pristine TiN(100), reaction Y(MeCp)3 → C18H20Y* + H* (by C-H scission, with the H going to the surface's N; Y(MeCp)3 = tris(methylcyclopentadienyl)yttrium), supercell area of 1.16 nm² | r²SCAN+rVV10 | newly formed H-N bond length in the product 1.03 Å